Zr2Fe3Ga [P63/mmc] by SevenNet-l3i5 (machine-learned potential) => atomic volume 15.0 Å³ per atom
KBiZr2O6 [P4/mmm] by r²SCAN (remark: doubtful) => hole effective mass (harmonic mean over directions) 1.747 m_e